Calculated properties

Formula; Symmetry; Method; Bulk modulus K [GPa]
NaAgCO3; P63/mmc; MACE-MPA-0+D3(BJ) (machine-learned potential); 51
Ge4SSe3; Pm; rVV10; 28